DFT results

optB88-vdW//r²SCAN+rVV10 run on bare Ru(0001), full inhibitor layer of phenylphosphonic acid (bound by PhPO3H2 → PC6H6O3* + ½ H2), 1.57 nm² cell, 1.9 molecules per nm² (remark: r2SCAN+rVV10 missed its lab check on layers' densities and losses) finished: mean reaction energy, ΔE_rxn, per molecule = -3.66 eV, ΔEr of re-attaching the weakest-held molecule = -3.62 eV
rev-vdW-DF2 run on SiH3 adsorbed on Si-terminated tetragonal MoSi2(112) precovered with 4.0 N(CH3)2 per nm², in-plane cell area 1.24 nm² (remark: an adsorbed state may be short-lived) finished: shortest Si(adsorbate)–Si(surface) bond length = 2.38 angstrom, longest intra-adsorbate Si-H bond length = 1.50 angstrom
rev-vdW-DF2 run on adsorbed CHNH on Si-terminated C54-TiSi2(111) finished: q_Bader(ads) = -1.58 e, ΔΦ_ads at an area of 1.36 nm² per adsorbate = -0.26 eV, largest harmonic frequency of the adsorbed species = 3373 cm-1
HSE06 on r²SCAN geometries run on non-crystalline In–Ga–Zn oxide with [In]:[Ga]:[Zn] = 2:1:2, In atom (bonded to 5 O; 3.31 Å from the defect) at interstitial H (charge -1; as H on metal; nearest metals Zn at 1.8 Å, In at 1.9 Å, Zn at 2.4 Å, In at 3.3 Å and Zn at 3.4 Å) (remark: such values missed their lab check, which had only other elements; a learned potential made the glass; usually not the lowest form at this charge) finished: quadrupole coupling constant C_Q of ¹¹⁵In = 382 MHz
r²SCAN+rVV10 run on free-standing (10-11) film of 8 cation layers cut from hexagonal (P-3m1) La2O3, indices based on a 3.9 × 3.9 × 6.1 Å unit cell, bare surfaces (remark: not checked against measurements) finished: in-plane surface stress τ in the direction of the 3.93 Å cell vector (positive in tension) = -3.62 N/m, transverse surface stress (90° to the 3.93 Å cell axis, tensile > 0) = 0.99 N/m, absolute off-diagonal component of the surface stress tensor, with one axis along the 3.93 Å cell edge = 0.01 N/m
HSE06 run on Sn3Zr5 (No. 193), DFT-r2SCAN optimised crystal structure finished: ρ₀λ product along a (constant mean free path approximation) = 37.1 ×10⁻¹⁶ Ω m², ρ₀λ product along c (constant mean free path approximation) = 22.4 ×10⁻¹⁶ Ω m², resistivity scaling figure of merit ρλ (constant-λ approximation, from orientation-averaged σ) = 30.4 ×10⁻¹⁶ Ω m²
ωB97M-V//ωB97X-D3(BJ) run on the gas-phase dissociation GeEt → Ge + C2H5 (remark: not checked against measurements; an atom's spin-orbit lowering may be too small) finished: BDE(0 K) = 2.42 eV
HSE06 on r²SCAN+rVV10 geometries run on perovskite SrTiO3 with 4 Sr replaced by Ca in a supercell of 8 formula units, one quasi-random cell, (001) film clamped to the lattice of SrMoO3, space group Pm (remark: not checked against measurements; for one orientation of the dopants) finished: calculated band gap = 3.91 eV
LAK + Boltzmann transport with a constant mean free path run on B20 CoSi (No. 198), DFT-r2SCAN optimised crystal structure (remark: not checked against measurements) finished: orbital contribution to the transverse MR ratio (3-axis avg., B·λ = 100 T·nm) = 1.6 %, orbital contribution to the transverse MR ratio (3-axis avg., B·λ = 1000 T·nm) = 69 %, longitudinal Lorentz-force magnetoresistance Δρ/ρ0 (three-axis mean, B × mean free path = 100 T nm) = 0.27 %, longitudinal Lorentz-force magnetoresistance Δρ/ρ0 (three-axis mean, B × mean free path = 1000 T nm) = 5.0 %
HSE06 on r²SCAN geometries run on single Mg impurity atom in amorphous BN with sp² bonding, defect charge 0, energetically preferred site of each cell, arithmetic mean over cells (remark: not checked against measurements; the glass is a bond-switching model; the glass settled further in some cells) finished: E_sol (ref. free Mg atom) = -3.16 eV
B2GP-PLYP-D3(BJ)//ωB97X-D3(BJ) run on the gas-phase dissociative electron attachment e⁻ + FeCp(OH) → Fe(OH) + Cp⁻ (remark: not checked against measurements; a ground state's spin is unsure) finished: thermochemical threshold at 0 K = 1.77 eV
rev-vdW-DF2 run on CH3C(C)N* on Al-terminated Al3Ta(110) finished: adsorbate C–N bond length = 1.39 angstrom
r²SCAN-D4//ωB97X-D3(BJ) run on gaseous Rh(NH3)⁻, triplet, anion of: amminerhodium (remark: the singlet is spin-contaminated, so the true gap is probably about twice this; more diffuse functions might bind the anion more; the ion is at best metastable) finished: S–T gap E_singlet − E_triplet (without ZPVE) = 0.42 eV
PBEsol run on L12 Rh3Sc (remark: not checked against measurements) finished: Fermi surface area (both spin channels included) = 43.1 Å⁻², vF (Fermi-surface average) = 5.15 ×10⁵ m/s, DOS at EF = 0.952 states/(eV atom)
r²SCAN run on non-crystalline In–Ga–Zn oxide with [In]:[Ga]:[Zn] = 2:2:1, O atom (bonded to 2 In and 2 Ga; to 2 In and 1 Ga without the defect; 2.44 Å from the defect) at interstitial H (charge -1; as H on metal; nearest metals Ga at 1.8 Å, In at 2.0 Å, In at 2.7 Å, In at 3.0 Å and Ga at 3.0 Å) (remark: such values missed their lab check; a learned potential made the glass; usually not the lowest form at this charge) finished: C_Q(¹⁷O) = 2.76 MHz, asymmetry parameter η of the electric field gradient tensor = 0.85
transition-state theory with Eckart tunneling on ωB97M-V//ωB97X-D3(BJ) (ωB97X-V for some structures) run on gas-phase oxygen transfer Ru(PhEt) + N2O → RuO(PhEt) + N2, PhEt: ethylbenzene (remark: this method missed its lab check on rates; a lower saddle may exist; needs a change of spin, so may be far slower; overstated, as the saddle lies below the reactants) finished: decadic logarithm of the limiting high-pressure reaction probability per collision for the S = 1 pathway at 100 °C = -3.5, decadic logarithm of the limiting high-pressure reaction probability per collision for the S = 1 pathway at 200 °C = -3.8, decadic logarithm of the limiting high-pressure reaction probability per collision for the S = 1 pathway at 300 °C = -4.0, decadic logarithm of the limiting high-pressure reaction probability per collision for the S = 1 pathway at 400 °C = -4.2
r²SCAN+rVV10//rev-vdW-DF2 run on an adlayer of N(CH3)2 on Al/Sc-terminated Al3Sc(111), 1.16 nm² cell (remark: not checked against measurements; the surface itself rearranges) finished: coverage-dependent average formation energy per adsorbate, θ = 6.0 nm⁻², relative to CH4, NH3 and H2 in the gas phase = 1.82 eV
r²SCAN run on glassy In2O3, O atom (bonded to 4 In at 2.14 to 2.24 Å), pristine structure from quench run 1 (remark: such values missed their lab check; a learned potential made the glass) finished: C_Q(¹⁷O) = -1.71 MHz, asymmetry parameter η of the electric field gradient tensor = 0.38
rev-vdW-DF2 run on AlHI2* dissociation to AlI2* + H* at the (111) surface of copper (remark: this method puts whole depositions too far uphill) finished: reaction energy E_rxn, non-interacting separate adsorbates = 0.12 eV
PBEsol on rescaled r²SCAN geometries (VASP) run on Si (No. 194), substitutional Te on the Si site at the I3 (T2) (0001) stacking fault, charge state 0, relative to its bulk site (remark: not checked against measurements) finished: site energy at 1.2 Å from the fault center (hexagonal stacking) = 0.035 eV, E_site at d = 2.0 Å from the fault center (cubic layer) = -0.038 eV
PBEsol ΔSCF on r²SCAN+rVV10 geometries run on bare Co(0001), surface Co atom (bonded to 9 Co, and to F of the adsorbate; 0.2 Å above the adsorbate-free surface's top heavy atom; one of 6 alike) beside reacted MoF6 (split into F5Mo (on Co) and F (on Co)), coverage 1.19 per nm² (remark: its lab check passed, but had no case like this; its calibration, in a metal, may not carry over; other products may be lower; about the mean of a spin-split line) finished: EB(Co 2p3/2) (EF = 0, calibrated to one experimental line) = 778.12 eV
optB88-vdW//r²SCAN+rVV10 run on non-crystalline Al2O3 with 7.2 surface OH groups per square nanometer, butanoic acid adsorbed, A = 1.11 nm² per cell (remark: not checked against measurements; one patch of a glass that a learned potential made; the slab has a lower form) finished: adsorption energy of the intact molecule, negative when bound = -1.56 eV
DLPNO-CCSD(T)/CBS//B3LYP-D4 plus ωB97M-V/SMD solvation run on the aqueous reaction SiH(NH2)2(NHSiH3) + H2O → SiH3(NH2) + SiH(OH)(NH2)2, undissociated molecules at 1 mol/L in pure water, no explicit solvent (remark: checked against only a few measurements) finished: ΔrG(25 °C) = -38.9 kJ mol⁻¹
binary-encounter-Bethe (BEB) theory on Hartree-Fock orbitals with an ωB97M-V threshold run on gaseous GeMe3(OSiH3), name: trimethyl(siloxy)germane (remark: not checked against measurements) finished: total electron-impact ionization cross section at 70 eV = 17.0 Å², total electron-impact ionization cross section at 100 eV = 16.5 Å², total electron-impact ionization cross section at 200 eV = 12.9 Å², total electron-impact ionization cross section at 500 eV = 7.51 Å², total electron-impact ionization cross section at 1000 eV = 4.53 Å²
HSE06 run on beta-Si3N4, (H(i)–C(N)) defect complex, charge -1, spin 1/2, on the N site with 3 Si at a mean 1.74 Å, about Cs symmetry, nucleus: N with 3 Si at 1.71 to 1.74 Å, 1.74 Å from the atom with the most spin, mean of 2 alike, the lower in isotropic coupling's size of 2 such (remark: this charge is never the stable one) finished: PAW-sphere p spin population of the atom = 0.009 electrons
r²SCAN run on InPtLi2 (No. 216) (remark: not checked against measurements) finished: In-p fraction of the projected DOS at the Fermi energy = 54 %
LC-ωPBE-D3(BJ)/SMD//B3LYP-D4 run on Nb–O bond scission in NbO(OH)2-ONbO(OH)2, a molecular model of Nb2O5, via acidic hydrolysis with H3O⁺ in water, extra explicit H2O: 3, etchant: 1 mol/L, reaction type: hydrolysis (remark: this method missed its lab check; the change with temperature is unreliable; rough, as its top isn't a saddle; the metal has fewer neighbors than in many solids, so may react far more easily than its film; the metal may hold too few waters; ωB97M-V's barriers on metals are below measured ones; forms with a further bridge, which can be much lower, were left out) finished: lg(k/s⁻¹) per bond from Eyring theory at 80 °C and c(etchant) = 1 mol/L = 5.3, lg(k/s⁻¹) per bond from Eyring theory at 160 °C and c(etchant) = 1 mol/L = 4.7
ωB97M-V//ωB97X-D3(BJ) run on reaction ZrHF⁺(g) → ZrH(g) + F⁺(g) (remark: not checked against measurements; a ground state's spin is unsure) finished: energy of dissociation at 0 K = 17.29 eV
ωB97X-D3(BJ) run on the transition state of the gas-phase ligand exchange SiH2Cl2 + AlI3 → SiH2ClI + AlClI2, singlet path finished: imaginary frequency ν‡ (absolute value) = 144 cm-1, Hirshfeld charge of the first reactant fragment = 0.05 e
r²SCAN run on non-crystalline In–Ga–Zn oxide with [In]:[Ga]:[Zn] = 1:3:2, O atom (bonded to 1 In and 3 Ga; 3.33 Å from the defect) at interstitial H (charge -1; as a hydroxyl; nearest metals Zn at 2.4 Å, Zn at 2.5 Å, Ga at 2.5 Å, Zn at 2.8 Å and In at 3.1 Å) (remark: not checked against measurements; a learned potential made the glass; metals trap two of the electrons, and in HSE06 such forms are almost never as stable as charge +1; includes a lasting rearrangement of the glass; without the cell's charged background, about 0.2 eV higher per unit of positive charge; with the core hole its sign may differ) finished: initial-state O 1s core-level binding energy shift relative to the O average in the defect-free film = 0.12 eV, initial-state contribution to the O 1s binding energy shift, referenced to the same atom with no defect present = -0.02 eV
r²SCAN run on amorphous InGaZnO4 of low density (4.75 g/cm³), O atom (neighbours Zn at 1.99 Å (which has 3 O), Zn at 2.05 Å (3 O), In at 2.16 Å (5 O), In at 2.17 Å (5 O); 2.8 Å from the defect) at an O vacancy (charge 0; the missing O was bonded to 1 In and 3 Zn; nearest metals Zn at 1.6 Å, In at 1.6 Å, Zn at 2.3 Å, Zn at 3.0 Å and Zn at 3.1 Å) (remark: not checked against measurements; a learned potential made the glass; includes a lasting rearrangement of the glass; with the core hole its sign may differ) finished: initial-state O 1s core-level binding energy shift relative to the O average in the defect-free film = 0.44 eV, initial-state contribution to the O 1s binding energy shift, referenced to the same atom with no defect present = 0.46 eV
PBE0-D3(BJ) run on gas-phase reaction Mg(OMe)2 → MgH(OMe) + HCHO finished: magnitude of the imaginary frequency at the transition state = 290 cm-1, C···H separation in the TS structure for the bond undergoing scission = 2.447 angstrom, Mg···O separation in the TS structure for the bond undergoing scission = 2.133 angstrom, forming Mg-H bond length in the transition state = 1.747 angstrom